LAK ΔSCF on r²SCAN geometries run on Pt(111)/amorphous Al2O3/Pt(111) stack, O atom (bonded to 4 Al at 1.82 to 2.16 Å; 2.8 Å into the amorphous Al2O3 from the electrode's outer plane) in a stack (remark: atoms' shifts narrowly missed their lab check; one small model of the interface; the shift's zero is unsure by a few tenths of an eV) finished: O 1s BE shift (reference: mean peak position in amorphous Al2O3, 3–5.5 Å from the metal) = -0.23 eV
G0W0@ωB97X-D3(BJ)//ωB97X-D3(BJ) run on gaseous Mo(NtBu)2Cl, name: bis(tert-butylimido)chloromolybdenum (remark: not checked against measurements) finished: electron binding energy of occupied level 13, numbered downward from the highest with degenerate levels taken together = 15.4 eV, electron binding energy of occupied level 14, numbered downward from the highest with degenerate levels taken together = 15.7 eV, electron binding energy of occupied level 15, numbered downward from the highest with degenerate levels taken together = 17.9 eV, electron binding energy of occupied level 16, numbered downward from the highest with degenerate levels taken together = 22.5 eV, electron binding energy of occupied level 17, numbered downward from the highest with degenerate levels taken together = 23.0 eV, electron binding energy of occupied level 18, numbered downward from the highest with degenerate levels taken together = 23.7 eV
DFT-HSE06 run on O4SiZr [I4_1/amd], Al_Si–H_i center, charge -1, spin 1/2, about C1 symmetry, nucleus: O with 1 H at 0.98 Å, 1 Al at 1.78 Å and 2 Zr at 2.25 to 2.35 Å, 2.25 Å from the atom with the most spin (remark: this charge is never the stable one) finished: ¹⁷O hyperfine coupling (Axx + Ayy + Azz)/3 = 4.35 MHz, ¹⁷O anisotropic hfi parameter (A∥ − a)/2 = -1.28 MHz, ¹⁷O quadrupolar coupling constant CQ = -6.27 MHz, EFG asymmetry parameter η = 0.18, Voronoi atomic spin population ρ = 0.028 electrons, site-projected net spin of s character (PAW sphere) = -0.001 electrons
DD-PBE0 run on substitutional hydrogen on an oxygen site, H_O, in amorphous indium tin zinc oxide (In:Sn:Zn = 1:1:1), site-averaged (remark: a learned potential made the glass; not checked against measurements; some of its traps are shallow in r2SCAN, and may ionise in a larger cell; at some sites another trap is over 1 eV lower) finished: (+1/−1) charge transition level below the CBM = -0.58 eV, depth of the ε(+1/-1) transition level below the CBM, after any downhill hop at each charge = -0.74 eV
PBEsol on HSE06 geometries run on corundum (Al2O3), point defect Rh_Al, charge +1, spin 1/2, about C1 symmetry, nucleus: O with 3 Al at 1.89 to 2.05 Å and 1 Rh at 1.97 Å, 1.97 Å from the atom with the most spin finished: ¹⁷O hyperfine coupling (Axx + Ayy + Azz)/3 = -1.60 MHz, ¹⁷O anisotropic hfi parameter (A∥ − a)/2 = -6.00 MHz, ¹⁷O quadrupolar coupling constant CQ = -3.99 MHz, Voronoi atomic spin population ρ = 0.032 electrons
PBE0-D3(BJ)/SMD//B3LYP-D4 run on water-induced Si–O bond scission in aqueous Si(OH)2F-OSi(OH)3 (a molecular model of SiO2), microsolvated by 2 additional waters, in pure water, associative channel (remark: this method missed its lab check) finished: Gibbs free energy of the product complex relative to the separated reactants at 25 °C = 12.8 kJ/mol
r²SCAN+rVV10 run on GaN(0001), with OH on three in four of the top Ga atoms and H2O on the rest, after adsorbing 1.9 HCl per nm², 1.05 nm² cell (remark: a rebuilt layer, which a real surface needn't reach; the polar slab has an unscreened field; the starting surface has a lower form) finished: modification-induced vacuum level shift, measured against the potential deep inside the slab = 0.43 eV
RPBE//rev-vdW-DF2 run on Rh(CH3C(O)CHC(CH2)O)(CO)2/Rh(100) adsorption system (remark: the same calculation in rev-vdW-DF2 missed its lab check) finished: ΔEf [Rh(s), CH4(g), H2O(g), H2(g) reference] = 9.49 eV
DFT-HSE06 run on Si self-diffusion along the Σ9 (221)[1-10] symmetric tilt grain boundary in diamond-cubic Si, charge 0 (remark: not checked against measurements) finished: [1-10] diffusion activation energy, migration plus any defect formation = 3.50 eV, [11-4] diffusion activation energy, migration plus any defect formation = 4.31 eV
r²SCAN+rVV10 run on alpha-cristobalite SiO2 (101) surface carrying 4.9 × 10¹⁴ single silanols/cm², band of the O-H stretch of weakly hydrogen-bonded OH bonded to Si (the higher in wavenumber of 2 such; 3 modes per cell) at the reacting site before the step O-H* + Si(nPr)(OMe)3 → O-Si(nPr)(OMe)2* + MeOH, in-plane cell area of 1.6 nm² (remark: not checked against measurements) finished: out-of-plane IR intensity per cell = 11 km/mol
r²SCAN+rVV10 run on β-Si3N4(0001) terminated with 6.0 NH2 and 6.0 NH groups per nm², reaction N-H* + Al(iBu)3 → N-Al(iBu)2* + isobutane (first ligand exchange), in-plane supercell area of 1.50 nm² finished: saddle-point distance R(H···C) of the bond formed in the reaction = 1.43 Å, saddle-point distance R(Al···N) of the bond formed in the reaction = 1.92 Å, TS bond length of the scissile N-H bond = 1.36 Å, TS bond length of the scissile Al-C bond = 2.19 Å, TS imaginary frequency (lower bound) = 1364 cm^-1
DD-PBE0 run on H_O in a-InGaSnZnO (In:Ga:Sn:Zn = 2:1:1:2), EF = EC, with ½O2 and ½H2 as reference states (remark: a learned potential made the glass; not checked against measurements; some of its traps are shallow in r2SCAN, and may ionise in a larger cell; at some sites another trap is over 1 eV lower) finished: SD of E_form over sites (charge state -1) = 0.52 eV
DFT-PBEsol run on Ru(0001), with a quarter layer of O in hcp hollows (2×2), band of the symmetric In-C stretch of CH3 bonded to In (one mode per cell) at the reacting site after the step InMe3 → InMe2* + Me*, 1.0 nm² cell (remark: another conformer than in r2SCAN+rVV10; the product may have lower forms) finished: mean bond distance of the stretching bonds = 2.119 Å
DD-PBE0 on HSE06 geometries run on monoclinic HfO2 [P21/c], Tc on Hf's site, charge 0, spin 3/2, about C1 symmetry, nucleus: Hf with 7 O at 2.05 to 2.27 Å, 3.35 Å from the atom with the most spin finished: Voronoi atomic spin population ρ = 0.006 electrons
DFT-r2SCAN run on HfO4Zr [Pc], Si_Hf–Ta_Hf center, polar orthorhombic phase, Hf and Zr in alternate (001) planes, charge -1, atom: Ta with 7 O at 1.93 to 2.19 Å, part of the defect finished: ground-state partial charge on tantalum from Bader analysis = 2.89 e
PBEsol on rescaled r²SCAN geometries run on Al3Os2 [I4/mmm], free-standing 1.76 nm thick (110) film, number of atomic layers N = 8 (remark: this method missed its lab check on elements' work functions) finished: work function = 4.92 eV
one-shot HSE06 on r²SCAN+rVV10 orbitals and geometries run on free-standing (010) slab of polar orthorhombic (Pca21) ZrO2 with 2 cation layers, polar axis [001], no adsorbates (remark: not checked against measurements; it may have no barrier to the lower form; only metastable) finished: surface energy γ (mean of both faces) = 1.57 J/m2, ΔE vs. bulk monoclinic (P21/c) = 1380.1 meV per cation
DFT-HSE06 run on h-BN, C_B–V_N center, at the measured lattice, charge -1, spin 1/2, about C1 symmetry, nucleus: N with 3 B at 1.42 to 1.63 Å, part of the defect, 2.8 Å from the atom with the most spin (remark: this charge is never the stable one) finished: ¹⁴N HFC principal value Aii (lowest in magnitude) = -0.06 MHz, ¹⁴N HFC principal value Aii (second largest in magnitude) = -0.11 MHz, ¹⁴N HFC tensor principal value of greatest magnitude = 0.92 MHz, core-polarization correction to the ¹⁴N Fermi-contact hyperfine coupling = -0.18 MHz
transition-state theory on RPBE with r²SCAN+rVV10's prefactor run on isolated Pd adatom on Ir(111) at an A step (square microfacet) (remark: the same calculation in r2SCAN+rVV10 missed its lab check on barriers) finished: k_terrace per path for hopping (T = 25 °C) = 2.4e+09 s⁻¹, k_terrace per path for hopping (T = 100 °C) = 9.1e+09 s⁻¹, k_terrace per path for hopping (T = 250 °C) = 4.2e+10 s⁻¹
binary-encounter-Bethe (BEB) theory on Hartree-Fock orbitals with an ωB97M-V threshold run on gaseous SiMe2(OiPr), name: isopropoxodimethylsilicon (remark: this method missed its lab check) finished: peak electron-impact total ionization cross section (TICS) = 18.3 Å²
HISS run on Ga interstitial near the amorphous HfO2/amorphous In3GaZn2O8 interface, 0.0 Å into the amorphous In3GaZn2O8 from interface 2, bonded to 4 O at charge +3, bonded to 1 Ga + 3 O at charge +1 (remark: one site in one model; includes a wider rearrangement of the stack; not converged with the cell's size; the same calculation in HSE06 missed its lab check) finished: effective correlation energy U_eff at charge state +2 = -1.90 eV
HSE06 on r²SCAN geometries run on amorphous indium gallium zinc oxide with an atomic ratio of In:Ga:Zn = 1:3:6, O atom (bonded to 1 Ga and 3 Zn; 3.80 Å from the defect) at an O vacancy (charge +2; the missing O was bonded to 1 Ga and 3 Zn; nearest metals Ga at 2.0 Å, Zn at 2.1 Å, Zn at 2.7 Å, Zn at 2.8 Å and Ga at 3.4 Å) (remark: such values missed their lab check; a learned potential made the glass; the sign means little, as η is near 1) finished: ¹⁷O NMR quadrupolar coupling parameter C_Q = 1.40 MHz
transition-state theory with Eckart tunneling on ωB97M-V//ωB97X-D3(BJ) run on reaction of Al(CH3)3 with HBr to form Al(CH3)2Br and CH4 in the gas phase (remark: this method missed its lab check on rates; overstated, as the saddle lies below the reactants) finished: log10(k∞/cm³ molecule⁻¹ s⁻¹) at 100 °C = -13.4, log10(k∞/cm³ molecule⁻¹ s⁻¹) at 200 °C = -13.3, log10(k∞/cm³ molecule⁻¹ s⁻¹) at 300 °C = -13.2, log10(k∞/cm³ molecule⁻¹ s⁻¹) at 400 °C = -13.0
HSE06 on r²SCAN geometries run on Ga-Zn-O in the amorphous phase (Ga:Zn at. ratio 2:1), O atom (bonded to 2 Ga and 2 Zn; 3.24 Å from the defect) at interstitial H (charge +1; as a hydroxyl; nearest metals Zn at 2.3 Å, Ga at 2.4 Å, Zn at 2.8 Å, Ga at 3.0 Å and Ga at 3.1 Å) (remark: such values missed their lab check; a learned potential made the glass) finished: ¹⁷O NMR quadrupolar coupling parameter C_Q = 2.82 MHz
HSE06 on r²SCAN+rVV10 geometries run on Hf0.5Zr0.5O2:N in the monoclinic P21/c phase, N on 3.12% of the anion sublattice, compensating V_O on 1.56% of sites, epitaxial constraint: polar phase (111), biaxial strain -2%, orientation of lowest energy for this phase, 1 SQS, Hf16Zr16O61N2 (remark: not checked against measurements; the monoclinic phase is strongly distorted) finished: relative energy with respect to the ferroelectric Pca2_1 film = -22.7 meV per formula unit
r²SCAN+rVV10 run on ScF3(100) at its sixfold site, top Sc atom (originally bonded to 6 F) carrying 3 I (the surface has 3 F fewer), 1.62 nm² cell (remark: a state may be metastable) finished: atoms-in-molecules (AIM) Bader charge of Sc = 2.07 e, total Bader charge of the ligands = -1.91 e, outward displacement of the Sc atom = -0.29 Å, shortest Sc-surface bond distance, d_min = 1.96 Å, number of bonds anchoring the scandium atom to the surface that remain = 3
DFT-r2SCAN run on amorphous indium gallium zinc oxide with an atomic ratio of In:Ga:Zn = 1:1:4, Zn atom (bonded to 4 O; 3.84 Å from the defect) at interstitial H (charge -1; as H on metal; nearest metals Zn at 1.6 Å, Zn at 1.8 Å, Zn at 2.7 Å, Zn at 3.0 Å and Ga at 3.1 Å) (remark: not checked against measurements; a learned potential made the glass; usually not the lowest form at this charge; without the cell's charged background, about 0.2 eV higher per unit of positive charge; with the core hole its sign may differ) finished: Zn 1s BE shift (initial state only) vs. mean Zn BE of the defect-free film = -0.18 eV, change in the atom's initial-state Zn 1s binding energy on introducing the defect = -0.04 eV
r²SCAN on HSE06 geometries run on wurtzite ZnO [P63mc], Li on Zn's site next to a vacancy of O, charge 0, spin 1/2, about Cs symmetry, nucleus: O with 4 Zn at 1.95 to 1.99 Å, 1.95 Å from the atom with the most spin, mean of 2 alike (remark: this charge is never the stable one; in a test radical the isotropic part was over 25% off the all-electron value) finished: ¹⁷O hyperfine coupling (Axx + Ayy + Azz)/3 = -19.1 MHz, ¹⁷O anisotropic hfi parameter (A∥ − a)/2 = -3.87 MHz
HSE06 (partly with r²SCAN force constants) + T-matrix and Boltzmann transport run on ZnInGaO4 [R3m], Hf on In's site, ordered model, charge +1, no free-carrier scattering, 1e20 defects/cm³, 300 K, relaxation-time approximation (remark: the same calculation in r2SCAN missed its lab check on dopants that give free carriers; the defect's scattering is probably a little low; the real, disordered material conducts heat much less well) finished: phonon mean free path Λ corresponding to a normalized cumulative thermal conductivity of 50% = 170 nm
RPBE run on interphase-boundary diffusion of Ru along coincidence-matched Rh(111)/β-Si3N4(0001), commensurate 25:3 interface supercell, rotated 30°, Si3N4 strained 2%/2% (remark: the same calculation in r2SCAN missed its lab check; an idealized interface) finished: diffusion barrier of the Ru_RhV_Rh pair along [-101] = 2.18 eV, diffusion barrier of the Ru_RhV_Rh pair along [1-21] = 2.18 eV, energy barrier for Ru interstitial or interstitialcy migration along [-101] = 2.24 eV, energy barrier for Ru interstitial or interstitialcy migration along [1-21] = 2.24 eV
LAK on r²SCAN geometries run on In-Ga-O in the amorphous phase (In:Ga at. ratio 1:2), Ga atom (bonded to 5 O; 3.36 Å from the defect) at an O vacancy (charge 0; the missing O was bonded to 1 In and 2 Ga; nearest metals Ga at 1.6 Å, In at 1.7 Å, Ga at 1.9 Å, Ga at 3.0 Å and Ga at 3.4 Å) (remark: such values missed their lab check; a learned potential made the glass) finished: ⁷¹Ga quadrupolar coupling constant C_Q = 11.9 MHz
LAK on r²SCAN geometries run on amorphous In-Ga-Zn oxide (In:Ga:Zn = 4:1:1), H atom (neighbours In at 2.01 Å (which has 5 O), In at 2.02 Å (4 O), In at 2.41 Å (5 O); nearest O at 2.80 and 2.81 Å) at an O vacancy holding one H (charge -1; as H on metal; the missing O was bonded to 3 In; nearest metals In at 2.0 Å, In at 2.1 Å, In at 2.3 Å, In at 3.1 Å and In at 3.3 Å) (remark: such values missed their lab check, which had only other elements; a learned potential made the glass; metals trap two of the electrons, and in HSE06 such forms are almost never as stable as charge +1; includes a lasting rearrangement of the glass) finished: ²H QCC (C_Q) = 0.042 MHz, EFG asymmetry parameter η = 0.41